First-principles data

- VHfS$_2$Te$_2$ in P2/m, No. 10, Sb replacing Te, 1-in-8 replacement: r2SCAN+D3(BJ) average DOS within approximately ±0.4 eV of the Fermi level 0.460 states/eV per atom, DOS spin polarization near E$_F$ 52.72 %, net spin magnetic moment per cell 5.475 Bohr magnetons, largest single-site spin moment (m$_{max}$) 1.537 Bohr magnetons
- Zn$_6$AgCu$_5$Sr$_6$ in P$\bar{6}$, No. 174: DFT (r2SCAN) average DOS within approximately ±0.4 eV of the Fermi level 0.561 states/eV per atom